Computed values

Within optB88-vdW//rev-vdW-DF2, SiH2Cl2* → SiHCl2* + H* on Mo(110) (remark: not checked against measurements) is found to have a Δ_rE for separately adsorbed species of -0.30 eV.
gaseous NiF(acac)⁺ (doublet, cation of: (acetylacetonato)fluoronickel) was studied in ωB97X-D3(BJ) (remark: a ground state's spin is unsure), where its distance between the nickel and fluorine atoms equals 1.725 angstrom, its Ni–O interatomic distance (central atom to ligand) equals 1.951 angstrom, its narrowest F–Ni–O angle equals 125 °, its maximum bond angle θ(F-Ni-O) equals 126 ° and its angle O-Ni-O equals 92 °.
Within r2SCAN, substitutional B on the Si site next to substitutional P on the Si site in β-Si3N4 (charge 0, C1 symmetry, local vibrational mode: the 5th highest of 6, in a phonon gap) (remark: may lie within the host's longitudinal optical band) is found to have a mode kinetic energy fraction on the defect B of 0.26, a fraction of the mode's kinetic energy on one N atom 1.64 Å from the defect P atom of 0.12, a mode kinetic energy fraction on the defect P of 0.07, a fraction of the mode's kinetic energy on one N atom 1.58 Å from the defect B atom of 0.04, a kinetic energy fraction of the mode localized on a Si atom near the defect of 0.03 and a fraction of the mode's kinetic energy on one N atom 1.56 Å from the defect B atom of 0.02.
Within HSE06, Mg on In's site in bixbyite In2O3 (space group Ia-3) (charge +1, spin 1, on the In site with 6 O at a mean 2.19 Å, about C1 symmetry, nucleus: In with 6 O at 2.13 to 2.20 Å, 2.2 Å from the atom with the most spin) (remark: a lower, rearranged state exists) is found to have a NQCC of ¹¹⁵In of -97.2 MHz, a quadrupolar asymmetry parameter η_Q of 0.15, a net spin within the atom's Voronoi cell of -0.009 electrons, a PAW-sphere s spin population of the atom of -0.005 electrons, a N_p↑ − N_p↓ in the atom's PAW sphere of -0.007 electrons and a d-projected spin magnetization within the atom's PAW sphere of -0.001 electrons.
gaseous Ni(allyl)2 was studied in PBE0-D3(BJ), where its molecular dipole moment equals 0.00 D, its E_HOMO equals -6.37 eV, its calculated ΔE_HOMO-LUMO equals 6.18 eV, its ZPE equals 371.0 kJ/mol, its standard molar entropy at 298 K equals 355 J/(mol K) and its calculated harmonic wavenumber of the strongest IR absorption band equals 906 1/cm.
Within rev-vdW-DF2, an adlayer of atomic N on Mo/N-terminated β-Mo2N(001) (1.08 nm² cell) is found to have a work function at a coverage of 12.0 per nm² of 7.05 eV, a mean Bader charge per adsorbate at 12.0 per nm² of -1.01 e, a work function at a coverage of 13.0 per nm² of 7.21 eV, a mean Bader charge per adsorbate at 13.0 per nm² of -0.97 e, a work function at a coverage of 14.8 per nm² of 7.55 eV and a mean Bader charge per adsorbate at 14.8 per nm² of -0.91 e.
Within HISS, near-interfacial H_i defect in an a-HfO2/a-Al2O3 stack (2.3 Å into the amorphous HfO2 from interface 2, bonded to 1 O at charge +1, bonded to 2 Hf at charge -1) (remark: one site in one model; the H stays a proton, with its electrons on the stack's own atoms; its depth differs with its charge; the same calculation in HSE06 missed its lab check) is found to have an effective U for charge state 0 of -2.62 eV.
Ni on Al's site in GaAl7N8 (space group Cm) (an ordered alloy, on the 2a site with 4 N neighbours at a mean 1.90 Å) was studied in r2SCAN with HSE06 band edges (remark: less sure for a partly filled d or f shell; the host's gap may be too narrow; this method missed its lab check), where its donor level (+1/0) above E_v equals 0.68 eV, its donor level (+1/0) below E_c equals 4.55 eV, its acceptor level (0/−1) above E_v equals 2.54 eV, its acceptor level (0/−1) below E_c equals 2.68 eV, its double acceptor level (−1/−2) above E_v equals 4.72 eV and its double acceptor level (−1/−2) below E_c equals 0.51 eV.